Crystal & Symmetry & System & Functional & Result \\
\hline
hexagonal Ge3Hf3N8 & P-6, No. 174 & -3% (0001) biaxial strain & DFT (r2SCAN) & calculated min. direct gap 1.867 eV \\
orthorhombic In2GaAlAs4 & Pmm2, No. 25 & - & PET-OMAD-S (machine-learned potential) & average volume per atom 25 Å^3/atom \\
trigonal HfVS4 & P-3m1, No. 164 & - & DFT (LDA) & net magnetization 0.2 μ_B/atom \\
Hf3SnS8 & P-4m2 & - & hybrid DFT (HSE06) & calculated min. direct gap 0.224 eV \\